With r2SCAN meta-GGA, we obtain for Zr2AlC MAX phase in P63/mmc an energy of formation of -0.74 eV/atom.

With r2SCAN meta-GGA, we obtain for monoclinic Y6C2N in #12 a net moment of 0.11 μB/atom.

With r²SCAN with independent particles and HSE06's gap, at long wavelengths, we obtain for hexagonal InAlO3 in #194 (gap: HSE06, wavelength: 589, thickness: 500) a long-wave refractive index by independent particles of 1.85 and a long-wave birefringence by independent particles of 0.044.

With r²SCAN+rVV10, we obtain for monoclinic Cu2ZnGeTe2Se2(100) in #5 a semilocal electron affinity of 4.49 eV and a semilocal ionisation energy of 4.61 eV.

With vdW-DF3-opt2, we obtain for 2H-TaSe2 in P63/mmc a density of 8.51 g/cm³, an energy above competing phases of 6 meV/atom and a states at Fermi level of 0.93 per eV per atom. As measured, it has a density of 8.66 g/cm³ (2H).

With r2SCAN meta-GGA, we obtain for orthorhombic MgPtAl2 in #63 a shear modulus of 47 GPa and a Young's modulus of 124 GPa.

Calculations on defect chalcopyrite ZnGa2Te4 with derived from a search for surface states (r²SCAN) (remark: may differ on a face or cut of like energy) yield a share of the crystal's semilocal gap that the face keeps of 74 %.

Calculations on orthorhombic La2Rh3Si5 in #72 with r2SCAN meta-GGA yield a density of 6.90 g/cm³, an energy above competing phases of -1 meV/atom, a cohesive energy of 5.75 eV/atom and a states at Fermi level of 0.49 per eV per atom.

Calculations on rhombohedral Sc8Ti9InB36 in #166 with r2SCAN meta-GGA yield an energy of formation of -0.92 eV/atom.

Calculations on hexagonal Sc2Tc3Fe in #194 with r2SCAN meta-GGA yield a density of 7.46 g/cm³, an energy above competing phases of 3 meV/atom, a cohesive energy of 5.53 eV/atom and a states at Fermi level of 0.76 per eV per atom.

Calculations on hexagonal Zr6ZnTe2 in #189 with r2SCAN meta-GGA yield a surface energy of the lowest termination of the easiest face of 0.70 J/m² and a work function of the lowest termination of the easiest face of 4.83 eV.

With r2SCAN meta-GGA, we obtain for tetragonal Mg5Ag3 in #140 a density of 4.80 g/cm³, an energy above competing phases of 18 meV/atom, a cohesive energy of 2.30 eV/atom and a states at Fermi level of 0.17 per eV per atom.

With HSE06 hybrid DFT, we obtain for LiGd2S3 in C2/c a calculated band gap of 0.00 eV.

Calculations on tetragonal Be2SnGeAs4 in #82 with r2SCAN meta-GGA yield an energy of formation of -0.24 eV/atom.

With r²SCAN+D4, we obtain for ikunolite (Bi4S3) in #166 a calculated band gap of 0.00 eV.

With r²SCAN+U, we obtain for monoclinic BaSr15Cu8O24 in #5 a bulk modulus of 107 GPa.